Simulation summary

| compound | symmetry | system | functional | result |
|---|---|---|---|---|
| Al5 Cu6 Ta1 | Cmmm, no. 65 | +2.4% isotropic strain within the (001) plane | r²SCAN+SOC | mean density of states in a window of roughly ±0.4 eV centred on EF 0.377 states/eV per atom; strain energy Es 3.124 meV atom⁻¹; average in-plane stress (σxx + σyy)/2 (tensile > 0) 1.343 GPa |
| ordered Sn1.5Ge3.5C | Cm, no. 8 | - | PBEsol | mean density of states in a window of roughly ±0.4 eV centred on EF 0.322 states/eV per atom |